With PBE, we obtain for the (11-20) surface of CuPt-ordered InGaAs2 (R3m) (10.6 Å film) a mean NN distance of 2.523 angstrom, a separation of the film's two opposite outermost atomic planes of 9.186 angstrom and a shortest interatomic distance of 2.462 angstrom.

Calculations on a (010)-oriented surface of Al$_3$Ga$_3$As$_4$Sb$_2$ (Cm) (12.5-Å-thick slab) with r²SCAN yield a mean NN distance of 2.483 angstrom, a separation of the film's two opposite outermost atomic planes of 10.80 angstrom and a shortest interatomic distance of 2.444 angstrom.